Computed values

When oxygen vacancy with incorporated sulfur near the interface between amorphous HfO$_{2}$ and the amorphous SiO$_{2}$ beneath it (in the amorphous HfO$_{2}$, 0.3 Å away from interface 1) is calculated with HISS (remark: one site in one model; a metastable level in HSE06; the passivant doesn't stay bonded at the defect; includes a wider rearrangement of the stack; an unsure charge correction; the same calculation in HSE06 missed its lab check), the +6/+5 CTL referenced to the VBM of amorphous HfO$_{2}$ is 3.77 eV and the +5/+4 CTL referenced to the VBM of amorphous HfO$_{2}$ is 2.20 eV.